DFT results

monoclinic Tl$_2$MnNp$_2$Se$_6$ in C2/m, No. 12 / r²SCAN+rVV10 / shortest Mn–Se bond length 2.73 Å / shortest Np–Se bond length 2.83 Å / shortest Tl–Se bond length 3.26 Å
tetragonal SrAg$_2$Ga$_2$ in I4/mmm, No. 139 / DFT (r2SCAN) / shortest Ag–Ga bond length 2.64 Å / shortest Sr–Ag bond length 3.43 Å
tetragonal Ti$_8$RhCu$_3$ in P4/mmm, No. 123 / DFT (r2SCAN) / shortest Ti–Rh bond length 2.66 Å / shortest Ti–Cu bond length 2.68 Å
YNiSi in P-6m2 / DFT (r2SCAN) / shortest Ni–Si bond length 2.27 Å / shortest Y–Ni bond length 3.05 Å
NbOIBrCl in C2 / r²SCAN+rVV10 / shortest Nb–O bond length 1.80 Å / shortest Nb–Br bond length 2.44 Å / shortest Nb–Cl bond length 2.55 Å / shortest Nb–I bond length 2.65 Å
tetragonal K$_2$Ce(PO$_4$)$_2$ in I4$_1$/amd, No. 141 / DFT (r2SCAN) / shortest P–O bond length 1.54 Å / shortest Ce–O bond length 2.24 Å / shortest K–O bond length 2.79 Å
trigonal NaCaScCl$_6$ in P$\bar{3}$1c, No. 163 / r²SCAN+rVV10 / shortest Sc–Cl bond length 2.49 Å / shortest Ca–Cl bond length 2.72 Å / shortest Na–Cl bond length 2.81 Å
Mg2Au3Zn4 in C2/m / DFT (r2SCAN) / shortest Zn–Zn distance 2.67 Å / shortest Au–Zn bond length 2.69 Å / shortest Mg–Au bond length 2.74 Å
Rb2CoCl5 in P2/m / r²SCAN+U+rVV10 / shortest Co–Cl bond length 2.28 Å / shortest Rb–Cl bond length 3.39 Å
monoclinic Ac$_5$NpN$_6$ in C2/m, No. 12 / DFT (r2SCAN) / shortest Np–N bond length 2.29 Å / shortest Ac–N bond length 2.60 Å
orthorhombic Cs$_3$HgSn$_4$ in Pmmn, No. 59 / DFT (r2SCAN) / shortest Hg–Sn bond length 2.88 Å / shortest Cs–Hg bond length 3.85 Å
tetragonal K$_4$Mn$_3$F$_{10}$ in I4/mmm, No. 139 / r²SCAN+U / shortest Mn–F bond length 2.09 Å / shortest K–F bond length 2.57 Å
orthorhombic NiSnSe in Pca2$_1$, No. 29 / DFT (r2SCAN) / shortest Ni–Se bond length 2.42 Å / shortest Ni–Sn bond length 2.58 Å
tetragonal Mg$_4$Au$_3$Ge in P4/mmm, No. 123 / DFT (r2SCAN) / shortest Mg–Au bond length 2.82 Å / shortest Mg–Ge bond length 2.94 Å
rhombohedral YCo$_3$ in R$\bar{3}$m, No. 166 / DFT (r2SCAN) / shortest Co–Co distance 2.34 Å / shortest Y–Co bond length 2.75 Å
monoclinic Tl$_5$AmS$_4$ in C2/m, No. 12 / r²SCAN+rVV10 / shortest Am–S bond length 2.79 Å / shortest Tl–S bond length 2.82 Å
orthorhombic MnScSn$_2$Te$_5$ in Cmc2$_1$, No. 36 / r²SCAN+rVV10 / shortest Mn–Te bond length 2.64 Å / shortest Sc–Te bond length 2.89 Å / shortest Sn–Te bond length 2.89 Å
rhombohedral Y$_2$Pt$_3$Si in R$\bar{3}$m, No. 166 / DFT (r2SCAN) / shortest Pt–Si bond length 2.60 Å / shortest Y–Pt bond length 3.02 Å
rhombohedral NbSeI in R3m, No. 160 / r²SCAN+rVV10 / shortest Nb–Se bond length 2.53 Å / shortest Nb–I bond length 2.98 Å
tetragonal TiCrPt$_6$ in P4/mmm, No. 123 / DFT (r2SCAN) / shortest Pt–Pt distance 2.74 Å / shortest Ti–Pt bond length 2.74 Å / shortest Cr–Pt bond length 2.76 Å
orthorhombic La$_3$Ir$_2$Si$_2$ in Cmcm, No. 63 / DFT (r2SCAN) / shortest Ir–Si bond length 2.47 Å / shortest La–Ir bond length 3.03 Å
monoclinic CaGe$_2$NbO$_7$ in C2, No. 5 / DFT (r2SCAN) / shortest Ge–O bond length 1.73 Å / shortest Nb–O bond length 1.99 Å / shortest Ca–O bond length 2.28 Å
tetragonal ZrAu$_4$ in I4/m, No. 87 / DFT (r2SCAN) / shortest Au–Au distance 2.88 Å / shortest Zr–Au bond length 2.93 Å
tetragonal TiTaNbRh in P4mm, No. 99 / DFT (r2SCAN) / shortest Ta–Rh bond length 2.75 Å / shortest Ti–Rh bond length 2.76 Å / shortest Ti–Nb bond length 2.77 Å
orthorhombic SrLa$_5$In$_6$ in Immm, No. 71 / DFT (r2SCAN) / shortest La–In bond length 3.39 Å / shortest Sr–In bond length 3.48 Å
rhombohedral Ba$_2$Cr$_7$O$_{14}$ in R$\bar{3}$m, No. 166 / r²SCAN+U / shortest Cr–O bond length 1.75 Å / shortest Ba–O bond length 2.83 Å
orthorhombic ordered Sr$_{0.5}$Ca$_{0.5}$Au$_5$ in Pmmm, No. 47 / DFT (r2SCAN) / shortest Au–Au distance 2.79 Å / shortest Ca–Au bond length 3.16 Å / shortest Sr–Au bond length 3.27 Å
tetragonal Y$_2$Rh$_3$ZnGa$_4$ in P$\bar{4}$m2, No. 115 / DFT (r2SCAN) / shortest Rh–Ga bond length 2.49 Å / shortest Zn–Ga bond length 2.51 Å / shortest Y–Rh bond length 3.06 Å
tetragonal ScZrIn$_6$ in P4/mmm, No. 123 / DFT (r2SCAN) / shortest In–In distance 3.16 Å / shortest Sc–In bond length 3.16 Å / shortest Zr–In bond length 3.17 Å
monoclinic Ti$_4$Au$_2$In$_5$ in P2/m, No. 10 / DFT (r2SCAN) / shortest Au–Au distance 2.76 Å / shortest Ti–Au bond length 2.79 Å / shortest Au–In bond length 2.80 Å / shortest Ti–In bond length 2.95 Å
orthorhombic K$_8$P$_2$S in Immm, No. 71 / r²SCAN+rVV10 / shortest K–S bond length 3.15 Å / shortest K–K distance 3.23 Å / shortest K–P bond length 3.32 Å
tetragonal LaAuAsO in P4/nmm, No. 129 / DFT (r2SCAN) / shortest La–O bond length 2.40 Å / shortest Au–As bond length 2.64 Å